Computed values

| Crystal | Symmetry | Case | measured | Functional | Result |
|---|---|---|---|---|---|
| GaFe₃Si₂ | P6/mmm, no. 191 | (0001)-plane biaxial strain: +0.8% | - | r2SCAN meta-GGA | cell length a 4.955 Å; c-axis length 3.856 Å; calculated density 5.942 g/cm3; mean distance to the closest neighbouring atom 2.414 Å; shortest Si–neighbor distance in the first coordination shell 2.401 Å; longest center-to-vertex distance in the Si coordination polyhedron 2.401 Å |
| Mn₂SrP₂ | P-3m1, no. 164 | - | - | DFT (PBEsol) | cell length a 3.767 Å; c-axis length 7.046 Å; calculated density 4.974 g/cm3; mean distance to the closest neighbouring atom 2.382 Å |
| SnGe12Si3 | P3m1 | - | - | r2SCAN meta-GGA | cell length a 4.009 Å; c-axis length 26.36 Å; calculated density 4.863 g/cm3; mean distance to the closest neighbouring atom 2.440 Å; shortest Si–neighbor distance in the first coordination shell 2.396 Å; longest center-to-vertex distance in the Si coordination polyhedron 2.440 Å |
| InCdAgSe₃ | Cm, no. 8 | - | - | r2SCAN meta-GGA | cell length a 14.29 Å; b lattice parameter 4.288 Å; c-axis length 6.158 Å; calculated density 5.577 g/cm3; mean distance to the closest neighbouring atom 2.603 Å; lattice angle β of the conventional cell 115.5 deg |
| Sc₃C₂ | C2/m, no. 12 | - | - | r2SCAN meta-GGA | cell length a 5.832 Å; b lattice parameter 3.365 Å; c-axis length 8.489 Å; calculated density 3.167 g/cm3; mean distance to the closest neighbouring atom 2.242 Å; mean separation ⟨d⟩ between scandium and its 3 closest neighbors 2.273 Å |
| HfPd | P4/nmm | - | - | r2SCAN meta-GGA | cell length a 3.402 Å; c-axis length 6.279 Å; calculated density 13.02 g/cm3; mean distance to the closest neighbouring atom 2.748 Å |
| half-Heusler PtYSb | - | -2.25% [111] uniaxial strain | unstrained PtYSb (MgAgAs type, F-43m): a = 6.538 Å | r2SCAN meta-GGA | cell length a 6.565 Å; calculated density 9.529 g/cm3; mean distance to the closest neighbouring atom 2.799 Å; shortest Y–neighbor distance in the first coordination shell 2.816 Å; longest center-to-vertex distance in the Y coordination polyhedron 2.852 Å; mean transverse normal strain 0.669 % |
| chalcopyrite ZnGeAs2 | I-42d | +1.2% biaxial strain in the (001) plane | unstrained ZnGeAs2 (chalcopyrite, I-42d): a = 5.672, c = 11.153 Å (298 K), density = 5.32 g/cm³ | r2SCAN meta-GGA | cell length a 5.741 Å; c-axis length 11.08 Å; calculated density 5.237 g/cm3; mean distance to the closest neighbouring atom 2.454 Å; shortest Ge–neighbor distance in the first coordination shell 2.450 Å; longest center-to-vertex distance in the Ge coordination polyhedron 2.450 Å |